First-principles data

Within HSE06, HfCoPt₂ (100) (#139) (7.8 Å thin film) (remark: doubtful: it includes the strain energy of another functional's geometry) is found to have a surface formation energy of 2.50 J m⁻². Within HSE06, the (100) surface of CaMn2NP (Cmcm) (5.3 Å film) (remark: doubtful: it includes the strain energy of another functional's geometry) is found to have a surface formation energy of 1.07 J m⁻². Within HSE06, VNi₂Al (110) (#123) (3.7 Å thin film) (remark: doubtful: it includes the strain energy of another functional's geometry) is found to have a surface formation energy of 1.84 J m⁻². Within SevenNet-l3i5 (machine-learned potential), Cs₂SnCl₂I₂ (100) (#139) (11.1 Å thin film) is found to have a surface formation energy of 0.07 J m⁻². Within optB88-vdW, Ti₂Co₃Si (101̄0) (#194) (12.4 Å thin film) (remark: doubtful: it includes the strain energy of another functional's geometry) is found to have a surface formation energy of 2.93 J m⁻². HgZn₂Se₂Te (112̄0) (#156) (6.3 Å thin film) was studied in r2SCAN, where its surface formation energy equals 0.29 J m⁻². Zr₄NbZn₅ (110) (#123) (7.1 Å thin film) was studied in PBEsol, where its surface formation energy equals 1.85 J m⁻². YCo₂Si₂ (100) (#139) (5.7 Å thin film) was studied in vdW-DF3-opt2 (remark: doubtful: it includes the strain energy of another functional's geometry), where its surface formation energy equals 2.41 J m⁻². SrLa₂ (101̄1) (#164) (18.6 Å thin film) was studied in SevenNet-0 (machine-learned potential), where its surface formation energy equals 0.21 J m⁻². Within PET-MAD-S 1.6 (machine-learned potential), the (100) surface of CdHg4Te5 (Imm2) (9.2 Å film) (remark: doubtful: the cells may differ in a second way, such as a distortion that only some of them made, so their differences needn't come from the stated change) is found to have a surface formation energy of 0.20 J m⁻². Within SevenNet-0 (machine-learned potential), the (0001) surface of Tb2O3 (P-3m1) (17.3 Å film) is found to have a surface formation energy of 0.77 J m⁻². Within r2SCAN, the (11-20) surface of LiBa2CuP2 (P-6m2) (10.7 Å film) is found to have a surface formation energy of 0.75 J m⁻².